| Formula | Symmetry | Functional | Result |
|---|---|---|---|
| tetragonal ZrSrO3 | I4/mcm | GW (G0W0 from r2SCAN) | theoretical energy band gap 5.81 eV |
| La-Zn-Sn compound LaZnSn | P6_3/mmc | r²SCAN | average volume per atom 26.4 Å³ per atom |
| lead iron oxide (PbFe2O4) | P6_3 | r2SCAN+U | E_form -1.52 eV/atom |
| NaSbF6 | Fm-3m | GGA-PBE | modulus of rigidity (G) 8 GPa; Young's modulus (Y) 22 GPa |